Calculated properties

According to r2SCAN+rVV10, Ca₅Y₃Se₈ (R3̄m) has a reflectance (450 nm) of 12 %, a reflectance (550 nm) of 7 %, a reflectance (633 nm) of 4 % and a reflectance (650 nm) of 4 %.